Task: estimate the r²SCAN+rVV10 result for a C atom (bonded to 3 H and C) of intact adsorbed EtOH on clean Pt(111) surface (surface concentration Γ = 0.94 nm⁻²).
Answer: minimum C–H bond length 1.09 Å, maximum C–H bond length 1.10 Å, C–C bond length 1.50 Å and height along the surface normal, measured from the adsorbate-free slab's topmost heavy atom 3.3 Å

Q: What does r²SCAN on r²SCAN+rVV10 geometries give for a surface Zn atom (bonded to 4 O, and to O of the adsorbate; 1.4 Å below the adsorbate-free surface's top heavy atom) beside reacted acetic acid (split into C2H3O2 (on Zn) and H (on O)) on hydroxylated wurtzite ZnO(10-10) with 3.0 on-top OH, 3.0 μ-OH and 3.0 H2O per square nanometre (surface concentration Γ = 0.75 nm⁻²) (remark: other products may be lower)?
A: The ground-state Bader charge of Zn is 1.35 e and the Bader charge on Zn in the core-hole state, including the charge of the hole is 1.94 e.

Task: estimate the r²SCAN ΔSCF on r²SCAN+rVV10 geometries result for an N atom (bonded to 2 C and Mo, and to Cu of the surface; one of 2 alike) of intact adsorbed Mo(NtBu)2(NMe2)2 on clean Cu(111) surface (surface concentration Γ = 0.67 nm⁻²) (remark: its lab check passed, but had no case like this).
Answer: N 1s BE (vs. E_F, one-point calibration to experiment) 398.58 eV

Q: What does HSE06 ΔSCF on r²SCAN+rVV10 geometries give for a surface Si atom (bonded to Si and 2 Ge, and to O of the adsorbate; 0.6 Å below the adsorbate-free surface's top heavy atom) beside reacted AlMe2(OiPr) (split into C4H10AlO (on Ge and Si) and CH3 (on Si)) on clean Si0.5Ge0.5(100)-p(2×2) with buckled dimers (surface concentration Γ = 0.82 nm⁻²) (remark: its lab check passed, but had no case like this; one random arrangement of the alloy; other products may be lower)?
A: The Si 2p3/2 core ionization energy (relative to the vacuum level of the surface with no adsorbate, calibrated using one experimental peak) is 105.15 eV and the Si 2p3/2 relative binding energy (substrate line set to zero) is 0.93 eV.

Q: What does optB88-vdW//rev-vdW-DF2 give for the reaction SiH3CH3* → CH3* + SiH3* on Ni/Si-terminated NiSi(111) precovered with 5.2 CH3 per nm² (1.16 nm² cell) (remark: not checked against measurements)?
A: The surface reaction energy ΔE, each adsorbate in its own cell is 0.54 eV.

Q: What does ωB97X-D3(BJ) give for the gas-phase abstraction SnCl4 + GeH3 → SnCl3 + GeH3Cl?
A: The q_Sn (Hirshfeld, product 1) is 0.51 e, the Ge-Cl distance (new bond, second product) is 2.15 Å, the Ge-Cl Mayer BO (bond formed, product 2) is 1.01 and the Hirshfeld atomic charge of Ge in the second reaction product is 0.33 e.

Task: estimate the rev-vdW-DF2 result for the reaction Ru(C2H5)Cp(CO)2* → Ru(CH3CH)Cp(CO)2* + H* on Ru(10-11) (remark: this method missed its lab check; the barrier may be far too high, as the path may not begin at the reactant's lowest pose).
Answer: activation energy (E_a) relative to the adsorbed reactant state 0.63 eV

Q: What does r²SCAN+rVV10 with HSE06 band edges + a hydrogenic model with r²SCAN's band mass give for Mg on Sb's site in BiSbTe3 [P2/m] (an ordered alloy, in the growth that favours it most, with chemical potentials relative to the elements of -1.96 eV for Mg and -0.19 eV for Sb) (remark: an unsure finite-size correction; not checked against measurements)?
A: The formation energy at the VBM for charge state 0 is 0.41 eV.